Computed values

| compound | symmetry | case | theory | Seebeck coefficient S at T = 600 K and doping concentration 1e+18 cm⁻³ [μV/K] | Seebeck coefficient S at T = 600 K and doping concentration 1e+19 cm⁻³ [μV/K] | Seebeck coefficient S at T = 600 K and doping concentration 1e+20 cm⁻³ [μV/K] | Seebeck coefficient S at T = 600 K and doping concentration 1e+21 cm⁻³ [μV/K] |
|---|---|---|---|---|---|---|---|
| Hf7ZrO16 | P-1 | electrons | HSE | -662 | -464 | -269 | -92 |